Calculated properties

r2SCAN+rVV10 gives VSbO3 in R-3, no. 148 a B0 of 40 GPa.
DFT (r2SCAN) gives Cd3MnSe4 in I-42m a largest atom-resolved magnetic moment of 4.31 μ_B, a μ0M of 0.00 T and a ferromagnetic stabilization energy relative to the lowest competing magnetic order of -4 meV per magnetic atom.